DFT results

With DFT-r2SCAN, we obtain for an O atom (bonded to 1 In, 1 Ga and 2 Zn; 2.51 Å from the defect) at an O vacancy holding two H (charge +2; as one H on metal and a hydroxyl; the missing O was bonded to 2 In and 2 Ga; nearest metals Ga at 1.8 Å, In at 2.0 Å, Ga at 2.4 Å, In at 2.6 Å and In at 3.7 Å) in melt-quenched amorphous InGaZnO4 (quench rate 270 K/ps) (remark: such values missed their lab check; a learned potential made the glass) a quadrupole coupling C_Q of ¹⁷O of 4.49 MHz and a field-gradient asymmetry η of 0.88.